PBEsol gives monoclinic SnSi<sub>3</sub>C<sub>2</sub>Ge<sub>2</sub> (Pm) ([001]–[010] shear strain: +2.4%) (remark: doubtful: the k-mesh, or the interpolation on it, may be too coarse) a mean density of states in a window of roughly ±0.2 eV centred on E<sub>F</sub> of 0.244 states/eV per atom.
PBE gives rhombohedral hafnium titanium nitride Hf<sub>3</sub>Ti<sub>2</sub>N<sub>5</sub> (R-3m) (uniaxial strain ε = +0.5% along [11-20]) a mean density of states in a window of roughly ±0.2 eV centred on E<sub>F</sub> of 0.403 states/eV per atom, an E<sub>strained</sub> − E<sub>unstrained</sub> of 0.338 meV per atom and an applied uniaxial stress (σ > 0 for tension) of 1.848 GPa.
PBE gives SnSi2 (I4/mmm) (-2.25% biaxial strain in the (110) plane) a mean density of states in a window of roughly ±0.2 eV centred on E<sub>F</sub> of 0.452 states/eV per atom and a Fermi velocity averaged over the Fermi surface of 12.91 10⁵ m/s.
revPBE gives B2 PdAl a mean density of states in a window of roughly ±0.2 eV centred on E<sub>F</sub> of 0.325 states/eV per atom.
PBE+rVV10L gives monoclinic cobalt palladium silicide CoPdSi<sub>2</sub> (P2<sub>1</sub>) (ε<sub>biax</sub> = -3% in the (001) plane) a mean density of states in a window of roughly ±0.2 eV centred on E<sub>F</sub> of 0.399 states/eV per atom.
GFN1-xTB (tight binding) predicts that Ge2C3 (R3m) has a mean density of states in a window of roughly ±0.2 eV centred on E<sub>F</sub> of 0.133 states/eV per atom.
LAK predicts that orthorhombic niobium molybdenum nitride Nb<sub>3</sub>MoN<sub>4</sub> (Pmm2) (+4.5% [010] uniaxial strain, lateral dimensions fixed) has a mean density of states in a window of roughly ±0.2 eV centred on E<sub>F</sub> of 0.295 states/eV per atom.
PW91 predicts that monoclinic SnSi<sub>6</sub>C<sub>3</sub> (Cm) has a mean density of states in a window of roughly ±0.2 eV centred on E<sub>F</sub> of 0.210 states/eV per atom.
PBE gives monoclinic barium antimonide BaSb<sub>2</sub> (P2<sub>1</sub>/m) (uniaxial strain ε = -1.5% along [010]) (remark: doubtful) a mean density of states in a window of roughly ±0.2 eV centred on E<sub>F</sub> of 0.129 states/eV per atom.
PBEsol predicts that cubic intermetallic ZrZn<sub>3</sub> (Pm-3m) (in the unit cell of TiZn<sub>3</sub>) has a mean density of states in a window of roughly ±0.2 eV centred on E<sub>F</sub> of 0.595 states/eV per atom, a Fermi velocity averaged over the Fermi surface of 4.478 10⁵ m/s, a polycrystalline shear modulus in the Voigt-Reuss-Hill approximation of 71.67 GPa, a Hill-averaged Young's modulus of 189.3 GPa, a C<sub>11</sub> of 226.3 GPa and a C<sub>12</sub> of 151.2 GPa.
BLYP gives rutile VO2 (P42/mnm) a mean density of states in a window of roughly ±0.2 eV centred on E<sub>F</sub> of 0.546 states/eV per atom, a spin polarization near E<sub>F</sub> of 99.43 % and a largest local spin magnetic moment μ<sub>spin</sub> of 1.057 μ_B.
PBE predicts that CdSiSb2 (P3m1) (on the lattice of CdSiBi2) has a mean density of states in a window of roughly ±0.2 eV centred on E<sub>F</sub> of 0.436 states/eV per atom and a Fermi velocity averaged over the Fermi surface of 3.601 10⁵ m/s.